First-principles data

With RPBE, we obtain for Al diffusion along the Σ17 (530)[001] symmetric tilt grain boundary in bcc Mo (remark: the same calculation in r2SCAN missed its lab check; may depend on the cell's width) a barrier to aluminum migration by an interstitial or interstitialcy mechanism along [3-50] of 1.66 eV.